Computed values

Within PBE0-D3(BJ)/SMD//B3LYP-D4, the aqueous cleavage of the Si-H bond of Si(OSiH3)(SiH3)2-H (a cluster model of silicon's native oxide) by NH2O⁻ (3 further explicit waters, etchant at 1 mol/L, associative path) (remark: this method missed its lab check) is found to have a G(TS1) − G(separated reactants) for Si–O bond formation with H transfer at 25 °C of 15.0 kJ mol⁻¹, a ΔG(separated reactants → intermediate adduct) at 25 °C of -16.8 kJ mol⁻¹, a ΔG(TS2, Si–H cleavage + H transfer) vs. separated reactants at 25 °C of 45.7 kJ mol⁻¹ and a relative free energy of the product complex (PC) at 25 °C, with the sum of the isolated reactants set to zero of -63.1 kJ mol⁻¹.
The Li_i-Na_Zn associate in zincite (zinc monoxide) (most stable geometry for each charge state) was studied in DD-r2SCAN (remark: not checked against measurements), where its lowest eigenvalue of the elastic dipole tensor in charge state 0 (positive for lattice expansion) equals 8.4 eV, its intermediate principal elastic dipole component, charge 0 (sign convention: positive = expansive) equals 8.6 eV and its highest principal component of the elastic dipole tensor, P_max (charge state 0, positive for expansion of the host) equals 8.7 eV.
Within DD-PBE0 on HSE06 geometries, Ru_Al in wurtzite aluminium nitride (space group P6_3mc) (charge +2, spin 1/2, about Cs symmetry, nucleus: Ru with 4 N at 1.86 to 1.96 Å, part of the defect and with the most spin) (remark: transition-metal guests' couplings missed their lab check; the orbital term is left out, and may be large) is found to have an isotropic HFCC of ¹⁰¹Ru of 58.5 MHz and a b(¹⁰¹Ru) [A∥ = a + 2b] of -29.8 MHz.
N replacing O near the interface of an amorphous Al2O3 layer on amorphous InGaZnO4 (3-coordinated site (all Al) in amorphous Al2O3, 5.2 Å away from interface 2) was studied in TASK (remark: one site in one model; the glass itself may hold the carrier; a nearby site is lower; a lower state of another sort isn't counted; includes a wider rearrangement of the stack; not converged with the cell's size; an unsure charge correction; the same calculation in HSE06 missed its lab check), where its +5/+4 trap level above the valence band edge of amorphous InGaZnO4 equals 0.61 eV.
Within DFT (r2SCAN), an O atom (neighbours Ga at 1.92 Å (which has 5 O), Ga at 2.05 Å (4 O), In at 2.19 Å (6 O), In at 2.21 Å (4 O); 2.43 Å from the defect) at an O vacancy holding one H (charge +1; as H on metal; the missing O was bonded to 1 In and 2 Ga; nearest metals Ga at 1.6 Å, In at 2.1 Å, Ga at 2.1 Å, In at 3.5 Å and Ga at 3.7 Å) in amorphous In-Ga mixed oxide with a molar In-to-Ga ratio of 1:1 (remark: not checked against measurements; a learned potential made the glass; without the cell's charged background, about 0.2 eV higher per unit of positive charge; with the core hole its sign may differ) is found to have an initial-state O 1s core-level binding energy shift relative to the O average in the defect-free film of 0.54 eV and an initial-state contribution to the O 1s binding energy shift, referenced to the same atom with no defect present of 0.74 eV.
Within DFT (LDA), polar o-HfO2 (Pca21) with 12.5% La on the cation sublattice, 3.12% compensating vacancies on the O sublattice and sequential dopant filling of neighboring cation planes normal to the a axis (supercell of Hf28La4O62, σij = 0 for all components) (remark: not checked against measurements) is found to have a mean optical dielectric constant of 5.08.
Within HSE06+D3(BJ)//r2SCAN+rVV10, Ti2/H-Si(111), with one H on every top Si atom (lowest-energy motif found, surface reactions not excluded) (remark: the same calculation in r2SCAN+rVV10 missed its lab check; it reacts with the surface, and a lower structure may well be missing) is found to have an Eb = [n E_adatom/slab − E_cluster/slab − (n − 1) E_slab]/n of 0.61 eV.
A Ga atom (neighbours O at 1.86, 1.87, 1.88 and 1.89 Å; nearest metal Ga at 2.98 Å; 3.97 Å from the defect) at an O vacancy with one H 3.0 Å away (charge 0; as H on metal; the missing O was bonded to 2 In, 1 Ga and 1 Zn; the metals nearest to the vacant site are In at 2.0 Å, In at 2.1 Å, In at 2.5 Å, Zn at 2.6 Å and Ga at 3.2 Å) in amorphous In-Ga-Zn oxide (In:Ga:Zn = 3:1:1) was studied in HSE06 on r2SCAN geometries (remark: not checked against measurements; a learned potential made the glass; this method's Ga and In couplings were 30 to 70% too small in two measured radicals; the isotropic part lacks core polarization; this form is never the stable one in HSE06), where its isotropic hyperfine coupling a_iso of gallium-69 equals 45.2 MHz, its smallest-magnitude ⁶⁹Ga A-tensor principal value equals 41.8 MHz, its principal value of A(⁶⁹Ga) with the second-largest magnitude equals 42.0 MHz and its largest-magnitude principal value of the ⁶⁹Ga hyperfine tensor equals 51.7 MHz.
Within r2SCAN+rVV10 on r2SCAN geometries, an added Ru atom in a-Ge2As3Se5 (q = +4, midgap Fermi level, mean over the most stable site in each supercell) (remark: not checked against measurements; a learned potential made the glass; charge or spin leaves the guest in some cells; the guest binds to a flaw of the glass in some cells) is found to have a solution energy relative to bulk Ru of 3.49 eV and a formation energy with μ_Ru set to the energy of an isolated Ru atom of -3.18 eV.
Within HSE06 ΔSCF, a Hf atom (bonded to 3 O at 1.90 to 2.29 Å and 2 N at 2.05 to 2.22 Å; 0.5 Å into the amorphous SiO2 from the SiO2/HfO2 interface nearest the channel's lower face) in a stack of HfO2 on (001) Si with a nitrided SiO2 IL (remark: atoms' shifts narrowly missed their lab check; one small model of the interface; a final state kept from drawing electrons into an empty level; the frozen core made Hf's shifts 21% too large in test molecules; includes this model's interface dipole) is found to have a ΔBE(Hf 4f) vs. the amorphous HfO2 interior mean of -0.56 eV.
Within transition-state theory on HSE06-D3(BJ) on r2SCAN+rVV10 geometries, one Br atom on free-standing graphene with a divacancy whose 4 rim atoms are replaced by N (remark: not checked against measurements; the atom probably desorbs more easily than it passes; rough, by a factor of ten or more; no tunnelling) is found to have a log10 of the hopping rate in 1/s over the barrier through the sheet, from the landing position at 25 °C of -50.3 and a log10 of the hopping rate in 1/s over the barrier through the sheet, from the landing position at 400 °C of -16.1.
Within r2SCAN+rVV10, initially bare Ge(100), with buckled dimers (p(2×2)), after adsorbing 6.3 I per nm² (1.28 nm² cell) is found to have a mean QTAIM (Bader) atomic charge of added I bonded to 1 Ge of -0.28 e and an average I-Ge distance for added I with 1 bonded Ge neighbors of 2.521 Å.
The Zr_Hf-Sr_Hf associate in monoclinic hafnium(IV) oxide (charge -1, spin 1/2, about C1 symmetry, nucleus: Zr with 7 O at 1.94 to 2.29 Å, part of the defect, 3.84 Å from the atom with the most spin) was studied in DD-PBE0 on HSE06 geometries, where its CQ(⁹¹Zr) equals 36.9 MHz and its net unpaired spin inside the atomic Voronoi polyhedron equals 0.000 electrons.
A neutral Pb atom on Ge's site in clean Ge(001)-2×1 (1.28 nm² cell) was studied in r2SCAN+rVV10 (remark: this method missed its lab check), where its segregation energy from the ninth to the top atomic layer, negative if favourable equals -1.22 eV, its E_seg(9→2), negative = favourable equals -0.46 eV, its E_seg, 9th → 3rd layer, between dimer rows (negative if favorable) equals -0.32 eV, its ΔE(9→4) between dimer rows, negative when favorable equals -0.21 eV and its segregation energy from the ninth to the sixth atomic layer, negative if favourable equals -0.04 eV.
Ag at the (11-24)[1-100] symmetric tilt grain boundary in hcp Ru (substituting on the most open Ru site, one solute atom per 0.65 nm²) was studied in DFT (r2SCAN) (remark: this method missed its lab check), where its solute segregation energy, referenced to a substitutional site in bulk Ru (negative values favour segregation) equals -1.25 eV.
Within r2SCAN on HSE06 geometries, C on Si's site next to vanadium (V, which isn't a vacancy) on Si's site in 4H-SiC (space group P63mc) (4H polytype, charge -1, spin 1, on the quasi-cubic site of Si and the quasi-cubic site of Si, about C1 symmetry, nucleus: Si with 4 C at 1.83 to 1.90 Å, 3.13 Å from the atom with the most spin) is found to have a net unpaired spin inside the atomic Voronoi polyhedron of 0.012 electrons.